Mg₂BeN₂ (I4/mmm) by DFT-r2SCAN → bulk modulus B 99 GPa
Cd5P2I4 (Cm) by r2SCAN+rVV10 → bulk modulus B 27 GPa